Computed values

Q: What does r2SCAN give for In₂Ga₄N₅As [P3, trigonal]?
A: The unit-cell parameter a is 5.957 Å and the unit-cell parameter c is 5.531 Å.

Q: What does r2SCAN give for a (110) slab of zinc polonide (ZnPo) [F4̄3m, cubic] (t_film = 15.5 Å)?
A: The electron affinity χ is 4.03 eV.

Task: estimate the TM result for a (001) film of Sc2NiAl4Si2 (about 9 Å thick (on the ordered crystal's own axes), with Mg for the outermost Sc) (remark: doubtful).
Answer: work function 3.29 eV

Q: What does r2SCAN give for P substituting for Se in a sheet of Sn3S4Se2 (16.7% P) (remark: doubtful)?
A: The work function is 6.43 eV.

Task: estimate the rev-vdW-DF2 result for PtTe2 [P63mc].
Answer: electronic density of states near the Fermi level (within about 0.2 eV) 0.342 states/eV per atom

Q: What does HSE12 give for C substituting for B in Pt3B [P6322] (1 in 6)?
A: The electronic density of states near the Fermi level (within about 0.4 eV) is 0.238 states/eV per atom.

Task: estimate the HSE06 result for La₃BiSe₂(101̄0) surface [P3̄m1, trigonal] (t_film = 15.2 Å) (remark: doubtful: it includes the strain energy of another functional's geometry).
Answer: surface energy per unit area 0.93 J/m2

Task: estimate the r2SCAN result for a neutral Pt self-interstitial (Ptᵢ) in LaPt₃Cu₂ [P6/mmm, hexagonal] (36-atom supercell, referenced to the pure elements).
Answer: formation energy 0.93 eV

Task: estimate the r2SCAN result for Se on the O site (Se_O) in Sc₃IrO [Cmcm, orthorhombic] (1 out of 6).
Answer: electronic density of states near the Fermi level (within about 0.4 eV) 0.660 states/eV per atom

Task: estimate the HSE06 result for MnAgAl₂ [P4/mmm, tetragonal].
Answer: electronic density of states near the Fermi level (within about 0.4 eV) 0.256 states/eV per atom, spin polarization near E_F -9.01 % and largest on-site spin moment 3.599 Bohr magnetons

Q: What does MACE-MPA-0 (machine-learned potential) give for Hg on the Ag site (Hg_Ag) (site 2 of 2) in Sc₃PdAg₃O₈ [C2/m, monoclinic] (1 out of 6)?
A: The substitution energy E_sub is 0.08 eV.

Task: estimate the r2SCAN result for Y2Ir4GaGe3 [P-4m2].
Answer: unit-cell parameter a 4.163 Å and unit-cell parameter c 10.22 Å